DFT results

Formula, Symmetry, Case, Theory, "Computed direct gap Eg,dir [eV]"
orthorhombic BaHfSe3, Cmcm, "(1 1 0) surface, thickness t = 10.0 Å", HSE06 hybrid DFT, 2.260
rhombohedral Cs2Rb2HgBi2, R-3m, "(11-20) surface, thickness t = 12.7 Å", DFT (PBEsol), 0.488